Simulation summary

a (0001)-oriented Rh3In4 surface (R-3m) (21.7 Å thin film) was studied in DFT (r2SCAN), where its surface formation energy equals 1.09 J m-2.

HfV2MoO6 (R3) was studied in PBEsol+DMFT, where its maximum long-time d-shell magnetic moment in the paramagnetic phase equals 2.493 Bohr magnetons and its largest instantaneous d-electron local moment equals 2.708 Bohr magnetons.

a (11-20)-oriented La2ZnVO6 surface (R-3) (5.6 Å thin film) was studied in DFT (PBEsol), where its ionization energy equals 3.27 eV.

Within r²SCAN+rVV10, an ultrathin sheet of La2PbI2 (P-3m1) (2 layers thick) is found to have a conduction-band effective mass of 0.29 m0.

Within hybrid DFT (HSE06), the (110) surface of BaSrPdAg (F-43m) (13.5 Å film) (remark: doubtful: it includes the strain energy of another functional's geometry) is found to have a surface formation energy of 0.42 J m-2.

Au3Cu2In (Cmmm) was studied in WC (remark: doubtful: it includes the strain energy of another functional's geometry), where its formation enthalpy equals -0.07 eV per atom.

Within DFT (r2SCAN), a neutral Ag vacancy (site 3 of 4) in Ag4CuIn3 (P3m1) (32-atom cell) is found to have a mean outward displacement of first-shell atoms from the defect site of -0.038 Å.

Rb3Tl3Cl2Br4 (Cm) was studied in PET-OMat-S (machine-learned potential), where its shear sound speed (polycrystalline) equals 1.238 km/s and its elastic-constant Debye temperature TD equals 121.1 K.

FeCo4Cu3 (Pmmm) was studied in DFT (r2SCAN), where its N(E) within ~0.4 eV of EF equals 0.572 states/eV per atom, its electron spin polarization in an energy window around EF equals -53.92 % and its maximum atom-resolved spin moment equals 2.914 Bohr magnetons.

a (0 1 0)-oriented beta-silver gallium oxide surface (7.1 Å thin film) was studied in DFT (PBEsol), where its ionization energy equals 6.47 eV.

a (11-20)-oriented BaPdAgZn surface (R3m) (6.7 Å thin film) was studied in DFT (r2SCAN), where its mean nearest-neighbour distance equals 2.739 Å, its slab thickness d between the centres of the outermost atoms equals 4.955 Å and its separation of the closest pair of atoms equals 2.507 Å.

Within DFT (PBEsol), the (10-10) surface of PdNi5 (P-3m1) (8.8 Å film) is found to have a net spin moment of 0.62 Bohr magnetons per atom.

Within hybrid DFT (HSE06), Al6As5Sb (R3) is found to have a computed largest Eg near the Fermi energy of 2.113 eV and a computed energy separation between the highest filled and lowest empty states of 2.113 eV.

MgAlGaSe2Te2 (C2) was studied in DFT (PBEsol), where its mean atomic volume equals 28.4 Å³/atom.

Within DFT (PBEsol), a neutral S-site vacancy in Cs2Ni3S4 (Fmmm) (36-atom cell, chemical potentials of the pure elements) is found to have an E_form of 2.36 eV.

Within PET-OMat-S (machine-learned potential), ordered PbSe0.6Te0.4 (Immm) is found to have a mean atomic volume of 32.2 Å³/atom.

FePd4Pt4 (C2/m) was studied in DFT (PBEsol), where its net spin moment equals 0.53 Bohr magnetons per atom.

A Co dopant on a Mo site in Cr3Si-type trimolybdenum silicide (substitution level 1/24) was studied in DFT (PBEsol), where its N(E) within ~0.4 eV of EF equals 0.562 states/eV per atom, its electron spin polarization in an energy window around EF equals -0.35 %, its total magnetization of the cell equals 0.468 Bohr magnetons and its maximum atom-resolved spin moment equals 0.387 Bohr magnetons.

Within PET-OMat-S (machine-learned potential), Zr5S4 (I4/m) is found to have a second-order elastic constant C44 of 58.46 GPa, a maximum phonon frequency at Γ (simulation cell) of 311.5 1/cm, a ν_VRH of 0.273, a speed of sound (longitudinal, polycrystalline) of 5.418 km/s, a shear sound speed (polycrystalline) of 3.027 km/s and an elastic-constant Debye temperature TD of 367.2 K.

Pt substituting for Zn in Cu2ZnGeTe4 (I-4) (1 in 4) was studied in hybrid DFT (HSE06) (remark: doubtful: it includes the strain energy of another functional's geometry), where its substitution energy equals 1.36 eV.

A Hf dopant on a La site (8-fold site) in La5CuBi3 (P63/mcm) (substitution level 1/20) was studied in hybrid DFT (HSE06) (remark: doubtful: a missing or small moment may come from starting with too little spin, or none), where its N(E) within ~0.4 eV of EF equals 0.816 states/eV per atom.

Co3Ga2Ge (Cmmm) was studied in HISS, where its N(E) within ~0.4 eV of EF equals 0.265 states/eV per atom, its electron spin polarization in an energy window around EF equals -23.21 % and its maximum atom-resolved spin moment equals 1.141 Bohr magnetons.

Within DFT-LDA, the (001) surface of V4AgTe8 (F-43m) (5.4 Å film) is found to have a workfunction of 5.09 eV.

a (11-20)-oriented ordered Ga0.5Al0.5P0.75As0.25 surface (P3m1) (3.9 Å thin film) was studied in hybrid DFT (HSE06), where its surface formation energy equals 0.64 J m-2.